Computed values

As-site S complexed with As-site N in zincblende gallium monoarsenide (q = 0, S = 1/2, approximate Cs symmetry) was studied in PBEsol on HSE06 geometries (remark: this charge is never the stable one; probably depends on the cell's size), where its net spin on all the As atoms equals 0.36 electrons, its net spin on all the Ga atoms equals 0.52 electrons, its net spin on all the N atoms equals 0.07 electrons and its net spin on all the S atoms equals 0.04 electrons.

As on Si's site next to vanadium (V, which isn't a vacancy) on Si's site in 4H-SiC (P63mc) (4H polytype, charge +1, spin 1/2, on the hexagonal site of Si and the quasi-cubic site of Si, about Cs symmetry) was studied in DD-PBE0 on HSE06 geometries, where its net spin on all the As atoms equals 0.02 electrons, its net spin on all the C atoms equals -0.04 electrons, its net spin on all the Si atoms equals 0.06 electrons and its net spin on all the V atoms equals 0.97 electrons.

Within r2SCAN on HSE06 geometries, Ga-site Li complexed with N-site As in wurtzite gallium mononitride (P6_3mc) (defect charge +1, electron spin 1/2, point symmetry ~C1) (remark: a lower, rearranged state exists) is found to have a net spin on all the As atoms of 0.37 electrons, a net spin on all the Ga atoms of 0.13 electrons, a net spin on all the Li atoms of 0.01 electrons and a net spin on all the N atoms of 0.49 electrons.

O-site As in bixbyite diindium trioxide (Ia-3) (defect charge +2, electron spin 1/2, point symmetry ~C1) was studied in r2SCAN on HSE06 geometries (remark: this charge is never the stable one), where its net spin on all the As atoms equals 0.56 electrons, its net spin on all the In atoms equals 0.08 electrons and its net spin on all the O atoms equals 0.36 electrons.